Calculated properties

harmonic transition-state theory on rev-vdW-DF2 gives the reaction W((CH3)3CN)2(N(CH3)2)2* → W((CH3)3CN)2(CH3NCH2)(N(CH3)2)* + H* on Si-terminated tetragonal WSi2(112) (remark: this method missed its lab check on barriers) a log10 k$_f$(200 °C) in s⁻¹ of -3.9, a log10 k$_f$(300 °C) in s⁻¹ of -0.9, a log10 k$_f$(400 °C) in s⁻¹ of 1.2, a log10 of the reverse rate coefficient in s⁻¹ per surface site at 300 °C, for unit coverages of the reacting species of -5.6 and a log10 γ at 300 °C, γ = reaction probability per gas-surface collision of -0.9.